Computed values

polar Pca2₁ phase of HfO₂ with 12.5 cat.% Ti, Hf₂₈Ti₄O₆₄ SQS (one configuration), (001) film, in-plane strain 0% biaxial, single domain, long axis labelled 1, polarization axis labelled 3 with its sense taken from the fluorite parent
functional: r2SCAN+rVV10
remark: not checked against measurements
piezoelectric constant e33: -1.89 C/m²
piezoelectric constant e31: -3.06 C/m²
piezoelectric constant e32: -2.14 C/m²
piezoelectric constant e15: -0.51 C/m²
piezoelectric constant e24: 0.67 C/m²

oxidation of the Ga–P bond in the GaP cluster model Ga(OH)₂(H₂O)-PH₂ by Br₂ in aqueous solution, 3 extra explicit H2O, [etchant] = 1 M, multistep oxidation pathway
functional: r2SCAN-D4/SMD//B3LYP-D4
remark: this method missed its lab check; no saddle was found, so a constrained structure stands in for it; in ωB97M-V/SMD it lies below a neighboring minimum, so is no barrier from that side; includes the metal's uptake of water; the metal may hold too few waters
Gibbs energy of the first transition state relative to the separated reactants (P-Br forms and Br-Br breaks, 25 °C): -0.8 kJ/mol

elementary step CH₃CHCH₃* → CH₃CCH₃* + H* at the N/Ti-terminated (100) surface of TiN
functional: optB88-vdW//rev-vdW-DF2
remark: not checked against measurements
reaction energy (each species adsorbed separately): 1.46 eV

aqueous equilibrium [SbF3(OH)]⁻ + HF ⇌ [SbF4(H2O)]⁻
functional: r2SCAN-D4/SMD//B3LYP-D4 with no outer waters
remark: not checked against measurements, and ωB97M-V/SMD's mean absolute error on binding constants is 8.1 log units
log10 of the equilibrium constant at 25 °C: 3.9

amorphous In-Ga-Zn-O (In:Ga:Zn = 2:2:1), O atom (bonded to 1 In, 1 Ga and 1 Zn; to 2 In, 1 Ga and 1 Zn without the defect; 1.56 Å from the defect) at interstitial H (charge +1; as a hydroxyl; nearest metals Zn at 2.4 Å, In at 2.6 Å, In at 2.7 Å, Zn at 2.8 Å and Ga at 2.9 Å)
functional: DFT (r2SCAN)
remark: such values missed their lab check; a learned potential made the glass
quadrupole coupling C_Q of ¹⁷O: -4.08 MHz
field-gradient asymmetry η: 0.75

gas-phase reaction Sn(NMe2)2(OiPr)2 → Sn(NMe2)2(OiPr) + OiPr
functional: CCSD(T)//PBE0-D3(BJ)
remark: not checked against measurements
bond dissociation enthalpy at 298 K: 328.8 kJ/mol

hydroxylated monoclinic ZrO₂(1̄11) facet bearing 4.5 bridging OH groups per square nanometer, reaction [C4H9O]* + Ru(tmm)(CO)3 → [C4H9O]Ru(tmm)(CO)2* + CO (Ru(tmm)(CO)3 = tricarbonyl(trimethylenemethane)ruthenium) at a full inhibitor layer of butanal (bound by butanal + H* → C4H9O*; 3.0 per nm²), less one molecule per cell,, surface cell area 1.33 nm², p = 10 Pa
functional: transition-state theory on optB88-vdW//r2SCAN+rVV10
remark: not checked against measurements; an unconfirmed saddle; with estimated vibrations
log10 of the rate constant of the reaction from the adsorbed state in s⁻¹ (250 °C): -6.1

NiAl in Pm-3m, slip by 1/2[1-11] on (110), under 2% tensile biaxial strain in the plane
functional: LDA on r2SCAN geometries
remark: not checked against measurements
unstable stacking fault energy (relaxed only along the normal): 923 mJ/m²
fault energy after the whole slip (relaxed only along the normal): 856 mJ/m²

a-Al₂O₃ (7.2 OH/nm²), reaction [C4H9O3P]H* + Ru(EtCp)2 → [C4H9O3P]Ru(EtCp)* + EtCpH (Ru(EtCp)2 = bis(ethylcyclopentadienyl)ruthenium) at a full inhibitor layer of butylphosphonic acid (bound by BuPO3H2 + OH* → PC4H10O3* + H2O; 5.4 per nm²), less one molecule per cell,, surface cell area 1.11 nm², p = 10 Pa
functional: transition-state theory on optB88-vdW//r2SCAN+rVV10
remark: not checked against measurements; one patch of a glass that a learned potential made; the reference layer relaxed to a lower form; the slab has a lower form; with estimated vibrations
log10 of the net rate per site in s⁻¹, ignoring competing reactions (150 °C): -15.8
log10 of the net rate per site in s⁻¹, ignoring competing reactions (250 °C): -13.2
log10 of the net rate per site in s⁻¹, ignoring competing reactions (350 °C): -11.5

Sr/Ge co-substituted wurtzite GaN with cation-site fractions of 8.33% Sr and 8.33% Ge, stress-free, Ga₄₀Sr₄Ge₄N₄₈ SQS supercell, one configuration
functional: DFT (LDA)
remark: not checked against measurements; the atoms moved further after the cell was relaxed, which leaves some stress
electromechanical coupling kt²: 3.0 %

amorphous In-Zn-O with In:Zn = 1:5, Zn atom (bonded to 4 O; 3.61 Å from the defect) at an O vacancy holding one H (charge +1; as H on metal; the missing O was bonded to 4 Zn; nearest metals Zn at 2.0 Å, Zn at 2.1 Å, Zn at 2.2 Å, Zn at 2.6 Å and Zn at 3.6 Å)
functional: HSE06 on r2SCAN geometries
remark: such values missed their lab check; a learned potential made the glass; includes a lasting rearrangement of the glass
quadrupole coupling C_Q of ⁶⁷Zn: 23.7 MHz

4H-silicon carbide, Ga_Si-V_C, Si on h and C on k, m = 1 μB at charge 0, m = 0 μB at charge -1, q = 0 in a metastable configuration
functional: DD-r2SCAN
remark: a lower electronic state was found; such values missed their lab check
relaxation energy (charge 0, from the geometry of charge -1): 0.67 eV
Huang Rhys factor (charge 0, from the geometry of charge -1): 20
effective phonon energy (charge 0, along the 0/-1 configuration coordinate): 30 meV
relaxation energy (charge -1, from the geometry of charge 0): 0.61 eV
Huang Rhys factor (charge -1, from the geometry of charge 0): 16
effective phonon energy (charge -1, along the 0/-1 configuration coordinate): 35 meV

WF₄(SH)⁺ formation from gas-phase WF₅(SH) (e⁻ + WF₅(SH) → WF₄(SH)⁺ + F + 2e⁻)
functional: B2GP-PLYP-D3(BJ)//ωB97X-D3(BJ)
remark: not checked against measurements
thermochemical threshold energy at 0 K: 12.95 eV

(101)-oriented alpha-cristobalite SiO₂ with a silanol number of 4.9 OH/nm2 (all single silanols), reaction O-AlBr2* + H → O-AlBr* + HBr (ligand's removal by a hydrogen atom; following O-H* + AlBr3 → O-AlBr2* + HBr; the grafted Al is bonded to one O and one OH of the surface), calculated in a cell of 1.63 square nanometers
functional: r2SCAN+rVV10
remark: not checked against measurements
activation barrier (from the adsorbed state): 0.71 eV
transition-state energy (relative to the separated reactants): 0.60 eV
reverse barrier (from the adsorbed products): 0.04 eV
overall barrier (largest rise from any state to a later one, desorption included): 1.00 eV

tetragonal Ru₂Al₃ in No. 139, W_Al, Al 2a site
functional: DFT-PBEsol
remark: not checked against measurements
formation energy relative to that of W's most stable site (extreme Ru-rich limit, where a native defect costs no energy): 0.00 eV
formation energy relative to that of W's most stable site (extreme Al-rich limit, where a native defect costs no energy): 0.00 eV
formation energy relative to that of W's most stable site (chemical potentials midway between their two extremes): 0.00 eV

gaseous MoMe3⁻, quintet, anion of: trimethylmolybdenum
functional: ωB97X-D3(BJ)
remark: a ground state's spin is unsure
shortest Mo-C distance (center to ligand): 2.199 Å
longest Mo-C distance (center to ligand): 2.283 Å
smallest C-Mo-C angle: 87 degrees
largest C-Mo-C angle: 140 degrees